reaction Te(SH)2(g) + e⁻ → Te(SH)⁺(g) + SH⁻(g) + e⁻ by B2GP-PLYP-D3(BJ)//ωB97X-D3(BJ) (remark: not checked against measurements; a ground state's spin is unsure) -> 0 K thermochemical threshold energy 8.42 eV
the gas-phase dissociative ionization e⁻ + iPrCp → C5H4⁺ (SMILES [C]1C=CC=C1) + iPr + 2 e⁻, parent molecule: isopropylcyclopentadienyl radical by PBE0-D3(BJ)//ωB97X-D3(BJ) (remark: not checked against measurements) -> 0 K thermochemical threshold energy 12.71 eV
gas-phase dissociative electron attachment e⁻ + AlH(OMe)2 → AlH(OMe)⁻ + OCH3 by B2GP-PLYP-D3(BJ)//ωB97X-D3(BJ) (remark: not checked against measurements) -> 0 K thermochemical threshold energy 3.93 eV
gas-phase dissociative electron attachment e⁻ + GeCl3(OPh) → GeCl3⁻ + OPh by PBE0-D3(BJ)//ωB97X-D3(BJ) (remark: not checked against measurements) -> 0 K thermochemical threshold energy -1.07 eV
gas-phase reaction e + CdI → Cd⁺ + I + 2e by B2GP-PLYP-D3(BJ)//ωB97X-D3(BJ) (remark: not checked against measurements) -> 0 K thermochemical threshold energy 9.83 eV
the gas-phase ion-pair formation e⁻ + CoCp(CO) → CoCp⁻ + CO⁺ + e⁻ by ωB97M-V//ωB97X-D3(BJ) (remark: not checked against measurements; a structure keeps a stray imaginary mode) -> 0 K thermochemical threshold energy 15.30 eV
electron-attachment-induced fragmentation of vapor-phase InCl(NH2)2 into In(NH2)2⁻ and neutral Cl by CCSD(T)//ωB97X-D3(BJ) (remark: not checked against measurements) -> 0 K thermochemical threshold energy 2.18 eV
gas-phase dissociative electron attachment e⁻ + dmae → (CH3)2NCH2CHO + H⁻, parent molecule: 2-dimethylaminoethoxyl radical by CCSD(T)//ωB97X-D3(BJ) (remark: not checked against measurements) -> 0 K thermochemical threshold energy -0.02 eV
the gas-phase dissociative ionization e⁻ + Ti(MeCp)F3 → Ti(MeCp)F2 + F⁺ + 2 e⁻ by ωB97M-V//ωB97X-D3(BJ) (remark: not checked against measurements) -> 0 K thermochemical threshold energy 22.64 eV
the gas-phase dissociative electron attachment e⁻ + MoCp2(NH2) → MoCp(NH2) + Cp⁻ by B2GP-PLYP-D3(BJ)//ωB97X-D3(BJ) (remark: not checked against measurements) -> 0 K thermochemical threshold energy 1.90 eV
reaction TaF4(OH)(g) + e⁻ → TaF3(OH)(g) + F⁻(g) by ωB97M-V//ωB97X-D3(BJ) (remark: not checked against measurements) -> 0 K thermochemical threshold energy 2.66 eV
electron-induced heterolytic dissociation ZnCl2(C2H4) → ZnCl2⁻ + C2H4⁺ in the gas phase by CCSD(T)//ωB97X-D3(BJ) (remark: not checked against measurements) -> 0 K thermochemical threshold energy 9.80 eV
the gas-phase dissociative electron attachment e⁻ + CrH → Cr + H⁻ by CCSD(T)//ωB97X-D3(BJ) (remark: not checked against measurements) -> 0 K thermochemical threshold energy 1.50 eV
gas-phase dissociative electron attachment e⁻ + SiMe(OH) → Si(OH) + CH3⁻ by CCSD(T)//ωB97X-D3(BJ) (remark: not checked against measurements) -> 0 K thermochemical threshold energy 3.10 eV
gas-phase reaction e + SO2Br → SO2 + Br⁺ + 2e by ωB97M-V//ωB97X-D3(BJ) (remark: not checked against measurements) -> 0 K thermochemical threshold energy 11.61 eV
gas-phase dissociative electron attachment e⁻ + In(CH2Ph)Cl2 → InCl2 + CH2Ph⁻ by PBE0-D3(BJ)//ωB97X-D3(BJ) (remark: not checked against measurements) -> 0 K thermochemical threshold energy 1.23 eV
IF⁺ formation from gas-phase IF2 (e⁻ + IF2 → IF⁺ + F + 2e⁻) by B2GP-PLYP-D3(BJ)//ωB97X-D3(BJ) (remark: not checked against measurements) -> 0 K thermochemical threshold energy 12.43 eV
gas-phase dissociative ionization e⁻ + MoCpF2 → MoF2 + Cp⁺ + 2 e⁻ by B2GP-PLYP-D3(BJ)//ωB97X-D3(BJ) (remark: not checked against measurements; a ground state's spin is unsure) -> 0 K thermochemical threshold energy 11.88 eV
gas-phase dissociative electron attachment e⁻ + EtC≡CEt → CH3CH2CC + C2H5⁻, parent molecule: 3-hexyne by B2GP-PLYP-D3(BJ)//ωB97X-D3(BJ) (remark: not checked against measurements) -> 0 K thermochemical threshold energy 5.68 eV
gas-phase OH⁺ formation via e⁻ + PO(OH)2 → PO(OH) + OH⁺ + 2e⁻ by r2SCAN-D4//ωB97X-D3(BJ) (remark: not checked against measurements) -> 0 K thermochemical threshold energy 15.59 eV
reaction MnCl(CO)(g) + e⁻ → Mn(CO)(g) + Cl⁻(g) by CCSD(T)//ωB97X-D3(BJ) (remark: not checked against measurements; spin-contaminated; a ligand is only loosely held, with no true bond) -> 0 K thermochemical threshold energy 0.31 eV
gas-phase dissociative ionization e⁻ + MoEt → Mo⁺ + C2H5 + 2 e⁻ by ωB97M-V//ωB97X-D3(BJ) (remark: not checked against measurements) -> 0 K thermochemical threshold energy 8.74 eV
gas-phase dissociative ionization e⁻ + Zn(MeCp) → Zn⁺ + MeCp + 2 e⁻ by r2SCAN-D4//ωB97X-D3(BJ) (remark: not checked against measurements) -> 0 K thermochemical threshold energy 10.07 eV
gas-phase dissociative ionization e⁻ + SiH2(iPr) → SiH(iPr) + H⁺ + 2 e⁻ by B2GP-PLYP-D3(BJ)//ωB97X-D3(BJ) (remark: not checked against measurements) -> 0 K thermochemical threshold energy 16.47 eV
electron-attachment-induced fragmentation of vapor-phase HfHF2 into HfF2⁻ and neutral H by ωB97M-V//ωB97X-D3(BJ) (remark: not checked against measurements) -> 0 K thermochemical threshold energy 2.10 eV
gas-phase dissociative electron attachment e⁻ + tmeda → (CH3)2NCH2CH2⁻ + NMe2, parent molecule: tetramethylethylenediamine by B2GP-PLYP-D3(BJ)//ωB97X-D3(BJ) (remark: not checked against measurements) -> 0 K thermochemical threshold energy 3.05 eV
the gas-phase dissociative ionization e⁻ + Hf(NMe2)2(NEtMe) → Hf(NMe2)(NEtMe) + NMe2⁺ + 2 e⁻ by B2GP-PLYP-D3(BJ)//ωB97X-D3(BJ) (remark: not checked against measurements; a ground state's spin is unsure; the ion is taken intact, though it has a lower isomer) -> 0 K thermochemical threshold energy 12.67 eV
fragmentation of gaseous Li(O2CH) into Li⁻ and O2CH upon electron attachment by PBE0-D3(BJ)//ωB97X-D3(BJ) (remark: not checked against measurements) -> 0 K thermochemical threshold energy 4.56 eV
the gas-phase dissociative electron attachment e⁻ + SiH2FCl → SiH2F⁻ + Cl by r2SCAN-D4//ωB97X-D3(BJ) (remark: not checked against measurements) -> 0 K thermochemical threshold energy 3.48 eV
the gas-phase dissociative electron attachment e⁻ + SiH2(CF3) → SiH(CF3)⁻ + H by PBE0-D3(BJ)//ωB97X-D3(BJ) (remark: not checked against measurements) -> 0 K thermochemical threshold energy 1.05 eV
reaction TaCl2I(g) + e⁻ → TaClI(g) + Cl⁻(g) by CCSD(T)//ωB97X-D3(BJ) (remark: not checked against measurements; a ground state's spin is unsure) -> 0 K thermochemical threshold energy 1.21 eV
electron-attachment-induced NH2 loss from gas-phase HfCl(NH2)2 giving HfCl(NH2)⁻ by r2SCAN-D4//ωB97X-D3(BJ) (remark: not checked against measurements) -> 0 K thermochemical threshold energy 3.87 eV